Formula  Symmetry  Case  Method  Remark  Result
orthorhombic Hf3ZrO8  Amm2, no. 38  neutral Hf interstitial, 24-atom simulation cell, with respect to the elemental phases  SevenNet-l3i5 (machine-learned potential)  -  defect formation energy 4.90 eV
antiperovskite Mn3AlN  -  -  DFT (PBEsol)  -  density of states within about 0.4 eV of the Fermi level 0.767 states/eV per atom; spin polarisation near the Fermi level -19.99 %; largest spin moment on one atom 0.949 μB
tetragonal NbTaC2  P4/mmm, no. 123  (1 1 0) surface, thickness t = 11.2 Å  DFT-LDA  -  density of states within about 0.2 eV of the Fermi level 0.366 states/eV per atom
trigonal ScCuSi  P31m, no. 157  substitutional Ta on the Sc site, 1 of 9 replaced  r2SCAN+D3(BJ)-ATM  doubtful: it includes the strain energy of another functional's geometry  substitution energy 1.36 eV
monoclinic MnPSe3  C2/m, no. 12  -  rVV10  not the ground state  net moment 0.96 μB/atom
Nb3CN2  P-6m2  neutral C vacancy, 24-atom cell, from the pure elements  PET-OMAD-S (machine-learned potential)  -  defect formation energy 1.77 eV
MgRuSn4  I4/mcm  -  BLYP  -  density of states within about 0.4 eV of the Fermi level 0.239 states/eV per atom
orthorhombic TaAl  Cmmm, no. 65  (0 1 0) surface, thickness t = 10.5 Å  DFT-LDA  doubtful: it includes the strain energy of another functional's geometry  surface energy 2.30 J/m2
monoclinic AlGaAs2  Cm, no. 8  (0 1 0) surface, thickness t = 6.0 Å  rSCAN  -  ionization energy 5.68 eV
monoclinic Sc2TiSiO7  Cm, no. 8  (0 1 0) surface, thickness t = 8.8 Å  rigid-ion Morse (force field)  -  surface energy 1.52 J/m2
rhombohedral Fe2S3  R-3c, no. 167  (0001) surface, thickness t = 9.1 Å  DFT (PBEsol)  doubtful  surface energy 1.47 J/m2
orthorhombic WCr2Si6  C222, no. 21  (0 0 1) surface, thickness t = 19.2 Å  DFT (PBEsol)  doubtful  work function 4.31 eV